Q: What does HSE06 give for Mg2CdZnO4(100) [I-42m] (9.4 Å thick layer) (remark: doubtful: it includes the strain energy of another functional's geometry)?
A: The γ_surf is 2.5 J m-2.

Q: What does HSE06 give for Nb4WSi3(101) [I4/mcm] (6.7 Å thick layer) (remark: doubtful: it includes the strain energy of another functional's geometry)?
A: The γ_surf is 2.5 J m-2.

Q: What does SevenNet-l3i5 (machine-learned potential) give for Ag2InBS4(100) [I-4] (5.5 Å thick layer)?
A: The γ_surf is 0.3 J m-2.

Q: What does r2SCAN give for the Fe_Cu defect (site 3 of 3) in Ti3Cu4Al [Pmm2] (1 out of 16)?
A: The ΔE_sub is 0.5 eV.

Q: What does r²SCAN+SOC give for Mg2IrSi2(100) [P4/mbm] (6.2 Å thick layer)?
A: The N(E) within ~0.2 eV of EF is 0.447 states/eV per atom.

Q: What does PBEsol give for La2FeGe4(110) [Amm2] (7.6 Å thick layer) (remark: doubtful)?
A: The nearest-neighbor distance averaged over all atoms is 2.583 Å, the film thickness (nucleus to nucleus) is 6.105 Å and the minimum atomic pair distance r_min is 2.280 Å.

Task: estimate the rVV10 result for Te substituting for Se (next to 3 Hf) in Hf2ZrS4Se2 [P3m1] (1 in 8).
Answer: ΔE_sub 0.9 eV

Q: What does PBEsol+DMFT give for Cd substituting for Mg in half-Heusler MgNiSb [F-43m] (25% Cd)?
A: The largest screened d-shell local moment in the paramagnetic phase is 0.056 μB and the instantaneous d-shell moment (maximum over sites) is 0.906 μB.

Q: What does PBEsol give for a (10-10) surface slab of Sc3Pt2 (thickness: approx. 12 Å)?
A: The lattice parameter along the a axis is 4.534 Å, the lattice constant b is 5.575 Å, the nearest-neighbor distance averaged over all atoms is 2.670 Å and the vertical distance between the top and bottom atoms is 10.19 Å.

Q: What does DD-RSH-CAM give for the Y_Sc defect in ScSbTe3 [Pnma] (x_Y = 25%)?
A: The calculated largest spacing between adjacent energy levels near the Fermi level is 1.083 eV and the calculated E_gap (HOMO-LUMO) is 1.083 eV.

Q: What does GAM give for Sr5Ta3SbO15 [P3m1]?
A: The electron effective mass m* is 0.99 m0.

Q: What does r²SCAN+rVV10 give for the W_Al defect in MgAl2O4 [Cmcm] (1 out of 12)?
A: The calculated largest spacing between adjacent energy levels near the Fermi level is 2.686 eV and the calculated E_gap (HOMO-LUMO) is 1.625 eV.

Task: estimate the N12 result for WOBr2I2 [C2/m].
Answer: N(E) within ~0.4 eV of EF 0.288 states/eV per atom

Task: estimate the HSE06 result for Lu2V3O8 [C2/m].
Answer: magnetization M 0.4 μB/atom

Task: estimate the LDA result for Hg3Te2Se [Pm] (remark: doubtful: it includes the strain energy of another functional's geometry).
Answer: E_f -0.1 eV atom⁻¹

Q: What does HSE06 give for Al4P2AsSb(11-20) [P3m1] (8.0 Å thick layer)?
A: The E_vac − E_VBM is 5.6 eV.

Task: estimate the r2SCAN result for TiCu2Ga(110) [Fm-3m] (8.4 Å thick layer).
Answer: work function Φ 4.7 eV

Q: What does HSE06 give for the neutral V_Cu defect in CuMnSnSe4 [Imma] (28 atoms per supercell, pure elements as reference) (remark: doubtful: it includes the strain energy of another functional's geometry)?
A: The E_f is 0.8 eV.

Q: What does LDA+U give for the Fe_Se defect (site 1 of 2) in beta-SeO2 (x_Fe = 12.5%)?
A: The total spin magnetic moment of the cell is 4.002 μB and the largest atomic spin magnetic moment is 3.701 μB.

Task: estimate the PBEsol result for Cd2V2O7 [C2/m].
Answer: average distance d_avg from Cd to the 6 nearest atoms 2.296 Å

Q: What does PBEsol give for CaLaPt4Sn2 [P-6m2]?
A: The N(E) within ~0.4 eV of EF is 0.502 states/eV per atom.

Q: What does MACE-MPA-0 (machine-learned potential) give for N substituting for O (4-fold site) in BaTiAs2O8 [P-3] (1 in 24)?
A: The ΔE_sub is 4.4 eV.

Task: estimate the HSE06 result for Cu3Zn(111) [Pm-3m] (6.3 Å thick layer) (remark: doubtful: it includes the strain energy of another functional's geometry).
Answer: γ_surf 1.2 J m-2

Task: estimate the r2SCAN result for the Li_Ag defect (12-fold site) in Sr2Pt5Ag5 [Pmmm] (1 out of 10).
Answer: ΔE_sub -0.7 eV

Q: What does r2SCAN give for the Pb_Bi defect in La6Bi2AsTe3 [P-1] (1 out of 6)?
A: The lattice parameter along the a axis is 4.589 Å, the lattice constant b is 9.232 Å, the lattice parameter c is 10.29 Å, the ⟨d⟩ from the doped site to its 6 NNs is 3.221 Å and the relative change in volume per atom is 0.097 %.

Task: estimate the r2SCAN result for the neutral V_Br defect (next to 1 Pt) in Cs2PtHgBr6 [I4/mmm] (30 atoms per supercell, pure elements as reference).
Answer: E_f 2.4 eV

Task: estimate the HSE06 result for Hf3Zr5Au8In4 [Amm2].
Answer: N(E) within ~0.4 eV of EF 0.434 states/eV per atom and ΔH_mix relative to Hf2Au2In (P42/mnm) and Zr2Au2In (P42/mnm) -0.135 meV atom⁻¹

Q: What does r2SCAN give for the Ag_Ir defect (8-fold site) in Hf4Ir3Cu [I4/mmm] (1 out of 12)?
A: The N(E) within ~0.4 eV of EF is 0.571 states/eV per atom.

Task: estimate the r²SCAN+rVV10 result for the Hf_Nb defect in NbVO5 [Pnma] (1 out of 4).
Answer: ΔE_sub 0.2 eV

Task: estimate the vdW-DF3-opt2 result for the neutral Al_Y defect in Y3AlO [Pm-3m] (40-atom host supercell).
Answer: N(E) within ~0.4 eV of EF 0.576 states/eV per atom

Q: What does HISS give for the Ru_Rh defect (11-fold site) in SrRh6Sb3As [P-6m2] (1 out of 18)?
A: The N(E) within ~0.4 eV of EF is 0.319 states/eV per atom.

Q: What does HSE06 give for a neutral Se interstitial in Ge6SSeTe4 [Pm] (24-atom cell, from the pure elements) (remark: doubtful: it includes the strain energy of another functional's geometry)?
A: The E_f is 1.1 eV.